r2SCAN gives an indium atom occupying a germanium lattice site in Ge1 Y1 (Pnma) (1 in 16) a near-Fermi-level density of states (DOS, window half-width ≈ 0.4 eV) of 0.459 states/eV per atom. HSE06 gives Fe1 O4 V2 (Fd-3m) a near-Fermi-level density of states (DOS, window half-width ≈ 0.4 eV) of 0.025 states/eV per atom and a largest atomic spin magnetic moment of 3.403 μB. HSE06 gives a neutral missing calcium atom in Ca1 Si2 Sr1 Zn2 (P-3m1) (24-atom cell) a near-Fermi-level density of states (DOS, window half-width ≈ 0.4 eV) of 0.315 states/eV per atom. HSE06 predicts that Ca2 Mg1 Pt4 Si3 (P-4m2) has a near-Fermi-level density of states (DOS, window half-width ≈ 0.4 eV) of 0.395 states/eV per atom. LDA predicts that Ag1 Al4 Co2 Cu1 (C222) has a near-Fermi-level density of states (DOS, window half-width ≈ 0.4 eV) of 0.162 states/eV per atom. r2SCAN+D3(BJ) predicts that a neutral Ag vacancy (next to 8 Ag, 2 Mg and 4 Y) in MgY2Ag5 (I4/mmm) (32-atom cell) has a near-Fermi-level density of states (DOS, window half-width ≈ 0.4 eV) of 0.510 states/eV per atom. LDA gives a platinum atom occupying a copper lattice site (next to 10 Cu and 2 Rh) in Cu8 Rh1 (I4/mmm) (1 in 24) a near-Fermi-level density of states (DOS, window half-width ≈ 0.4 eV) of 0.504 states/eV per atom. GFN1-xTB (tight binding) gives Pt5 Se9 Te1 (P3m1) a near-Fermi-level density of states (DOS, window half-width ≈ 0.4 eV) of 0.321 states/eV per atom. r2SCAN gives an iridium atom occupying a palladium lattice site in Pd2 Ti1 (I4/mmm) (1 in 18) a near-Fermi-level density of states (DOS, window half-width ≈ 0.4 eV) of 0.621 states/eV per atom. PBEsol predicts that W substituting for Ni in Ni (Fm-3m) (3.7% W) has a near-Fermi-level density of states (DOS, window half-width ≈ 0.4 eV) of 1.454 states/eV per atom, a DOS spin polarization near EF of -48.19 %, a net μ_spin per cell of 11.82 μB and a largest atomic spin magnetic moment of 0.615 μB. r2SCAN+SOC gives Zr substituting for Nb in NbVGe2Sb2 (P4mm) (1 in 4) a near-Fermi-level density of states (DOS, window half-width ≈ 0.4 eV) of 0.314 states/eV per atom. HSE06 gives a neutral Rh interstitial in La6RuIr2Rh (R3) (30-atom cell) a near-Fermi-level density of states (DOS, window half-width ≈ 0.4 eV) of 0.423 states/eV per atom.